Simulation summary

Li2PdAl [F-43m] by TASK (remark: not checked against measurements) => spin-summed Fermi surface area 36.9 Å⁻², vF (Fermi-surface average) 10.6 ×10⁵ m/s, DOS at EF 0.320 states/(eV atom)
clean C54-TiSi2(001), reaction Hf(NMe2)4 → C8H23HfN4* + H* (by C-H scission; Hf(NMe2)4 = tetrakis(dimethylamido)hafnium) at a full inhibitor layer of butylphosphonic acid (bound by BuPO3H2 → PC4H10O3* + H*; 3.8 per nm²), lateral cell area 1.57 nm², under 10 Pa of gas by transition-state theory on r2SCAN+rVV10 (remark: not checked against measurements; an unconfirmed saddle; assumes that the H is carried off; the slab has a lower form; with estimated vibrations) => log10 of the net turnover frequency in s⁻¹ at 150 °C, neglecting competing reactions -14.9, log10 of the net turnover frequency in s⁻¹ at 250 °C, neglecting competing reactions -13.5, log10 of the net turnover frequency in s⁻¹ at 350 °C, neglecting competing reactions -12.4
isolated C⁰–Nb⁰ atom pair, in the lowest electronic state located by scalar-relativistic r2SCAN => HOMO level at 0.125 Å separation -4.71 eV, HOMO level at 0.15 Å separation -4.82 eV, HOMO level at 0.2 Å separation -4.97 eV, HOMO level at 0.25 Å separation -3.53 eV, HOMO level at 0.3 Å separation -4.60 eV, HOMO level at 0.35 Å separation -4.30 eV
amorphous InGaZnO_x (In/Ga/Zn molar ratio 1/2/1), Ga atom (with a share of the trapped electrons; neighbours O at 1.83, 1.90 and 1.91 Å; nearest metal In at 2.64 Å; 2.0 Å from the defect) at an O vacancy (charge 0; the missing O was bonded to 3 In and 1 Ga; nearest metals In at 1.3 Å, Ga at 2.0 Å, In at 2.4 Å, In at 2.5 Å and Zn at 3.1 Å) by HSE06 on r2SCAN geometries (remark: such values missed their lab check; a learned potential made the glass) => ⁷¹Ga NMR quadrupolar coupling parameter C_Q 19.0 MHz, quadrupole asymmetry parameter η 0.43